r2SCAN+rVV10 gives tetragonal P42/nmc ZrO₂ with Ga and Nb substituting 6.25% and 6.25% of the cations, respectively (zero stress, one Zr₂₈Ga₂Nb₂O₆₄ special quasirandom structure (SQS)) (remark: the cell is held, and may deform if free) a mean Born dynamical charge of Ga of 3.35 e, a mean Born dynamical charge of Zr of 5.44 e, a mean Born dynamical charge of Nb of 6.33 e and a mean Born dynamical charge of O of -2.68 e.
r2SCAN+rVV10 gives P42/nmc tetragonal Hf₀.₅Zr₀.₅O₂, Ga on 6.25% of cation sites, compensating O vacancies on 1.56% of O sites (polar-phase (111) in-plane lattice, ε_∥ = +1%, this phase in its lowest-energy epitaxial orientation, single quasirandom Hf₁₅Zr₁₅Ga₂O₆₃ supercell) (remark: the tetragonal cell is distorted, and is tetragonal only on average) a mean Born dynamical charge of Ga of 3.29 e, a mean Born dynamical charge of Hf of 5.21 e, a mean Born dynamical charge of Zr of 5.33 e and a mean Born dynamical charge of O of -2.61 e.
r2SCAN+rVV10 gives wurtzite-structure GaN with 33.3% of its cation sites occupied by In ((0001) film, biaxial strain ε = +1%, one quasi-random cation arrangement in a Ga₃₂In₁₆N₄₈ cell) a mean in-plane Born effective charge of Ga (plane normal to c) of 2.71 e, an average Born effective charge of Ga, ∥ c of 2.81 e, a mean in-plane Born effective charge of In (plane normal to c) of 2.79 e, an average Born effective charge of In, ∥ c of 2.98 e, a mean in-plane Born effective charge of N (plane normal to c) of -2.74 e and an average Born effective charge of N, ∥ c of -2.87 e.
r2SCAN+rVV10 gives wurtzite-structure GaN with 33.3% of its cation sites occupied by Sc ((0001) film, biaxial strain ε = +3%, one quasi-random cation arrangement in a Ga₃₂Sc₁₆N₄₈ cell) a mean in-plane Born effective charge of Ga (plane normal to c) of 2.76 e, an average Born effective charge of Ga, ∥ c of 2.85 e, a mean in-plane Born effective charge of Sc (plane normal to c) of 3.01 e, an average Born effective charge of Sc, ∥ c of 3.46 e, a mean in-plane Born effective charge of N (plane normal to c) of -2.84 e and an average Born effective charge of N, ∥ c of -3.06 e.
r2SCAN+rVV10 predicts that wurtzite-structure GaN with 29.2% of its cation sites occupied by Sc (zero stress, one Ga₃₄Sc₁₄N₄₈ special quasirandom structure (SQS)) has a mean in-plane Born effective charge of Ga (plane normal to c) of 2.70 e, an average Born effective charge of Ga, ∥ c of 2.79 e, a mean in-plane Born effective charge of Sc (plane normal to c) of 3.03 e, an average Born effective charge of Sc, ∥ c of 3.29 e, a mean in-plane Born effective charge of N (plane normal to c) of -2.80 e and an average Born effective charge of N, ∥ c of -2.94 e.
r2SCAN+rVV10 gives wurtzite GaN with Y on 33.3% of the cation sites ((0001) film at 0% biaxial strain, one quasi-random Ga32Y16N48 cell) a mean in-plane Born effective charge of Ga (plane normal to c) of 2.71 e, an average Born effective charge of Ga, ∥ c of 2.77 e, a mean in-plane Born effective charge of Y (plane normal to c) of 3.19 e, an average Born effective charge of Y, ∥ c of 3.44 e, a mean in-plane Born effective charge of N (plane normal to c) of -2.87 e and an average Born effective charge of N, ∥ c of -3.00 e.
r2SCAN+rVV10 gives O-doped wurtzite GaN with O on 6.25% of anion sites and charge-compensating vacancies on 2.08% of cation sites (Ga₄₇N₄₅O₃ supercell, cell shape and volume relaxed to zero stress) a mean in-plane Born effective charge of Ga (plane normal to c) of 2.64 e, an average Born effective charge of Ga, ∥ c of 2.76 e, a mean in-plane Born effective charge of N (plane normal to c) of -2.61 e, an average Born effective charge of N, ∥ c of -2.70 e, a mean in-plane Born effective charge of O (plane normal to c) of -2.15 e and an average Born effective charge of O, ∥ c of -2.80 e.
r2SCAN+rVV10 gives wurtzite-structure GaN with 33.3% of its cation sites occupied by La ((0001) film, biaxial strain ε = +2%, one quasi-random cation arrangement in a Ga₃₂La₁₆N₄₈ cell) a mean in-plane Born effective charge of Ga (plane normal to c) of 2.75 e, an average Born effective charge of Ga, ∥ c of 2.79 e, a mean in-plane Born effective charge of La (plane normal to c) of 3.87 e, an average Born effective charge of La, ∥ c of 4.02 e, a mean in-plane Born effective charge of N (plane normal to c) of -3.12 e and an average Born effective charge of N, ∥ c of -3.20 e.
r2SCAN+rVV10 gives wurtzite-structure GaN with 25% of its cation sites occupied by Fe (zero stress, one Ga₃₆Fe₁₂N₄₈ special quasirandom structure (SQS)) (remark: the gap is narrow, which makes responses unsure; an electronic state is unsure) a mean in-plane Born effective charge of Ga (plane normal to c) of 2.73 e, an average Born effective charge of Ga, ∥ c of 2.86 e, a mean in-plane Born effective charge of Fe (plane normal to c) of 2.45 e, an average Born effective charge of Fe, ∥ c of 2.72 e, a mean in-plane Born effective charge of N (plane normal to c) of -2.66 e and an average Born effective charge of N, ∥ c of -2.82 e.
r2SCAN+rVV10 predicts that wurtzite-structure GaN with 8.33% of its cation sites occupied by Lu ((0001) film, biaxial strain ε = +3%, one quasi-random cation arrangement in a Ga₄₄Lu₄N₄₈ cell) has a mean in-plane Born effective charge of Ga (plane normal to c) of 2.70 e, an average Born effective charge of Ga, ∥ c of 2.80 e, a mean in-plane Born effective charge of Lu (plane normal to c) of 2.77 e, an average Born effective charge of Lu, ∥ c of 3.38 e, a mean in-plane Born effective charge of N (plane normal to c) of -2.71 e and an average Born effective charge of N, ∥ c of -2.85 e.
r2SCAN+rVV10 predicts that polar orthorhombic (Pca21) HfO2 with Ga on 18.8% of the cation sites and compensating vacancies on 4.69% of the O sites (stress-free, one quasi-random Hf26Ga6O61 cell) has a mean Born dynamical charge of Ga of 3.38 e, a mean Born dynamical charge of Hf of 5.10 e and a mean Born dynamical charge of O of -2.50 e.
r2SCAN+rVV10 predicts that (Zn, Zr)-codoped w-GaN with Zn on 25% and Zr on 25% of cation sites (zero stress, one Ga₂₄Zn₁₂Zr₁₂N₄₈ special quasirandom structure (SQS)) has a mean in-plane Born effective charge of Ga (plane normal to c) of 2.77 e, an average Born effective charge of Ga, ∥ c of 2.86 e, a mean in-plane Born effective charge of Zn (plane normal to c) of 1.94 e, an average Born effective charge of Zn, ∥ c of 2.03 e, a mean in-plane Born effective charge of Zr (plane normal to c) of 3.95 e and an average Born effective charge of Zr, ∥ c of 4.44 e.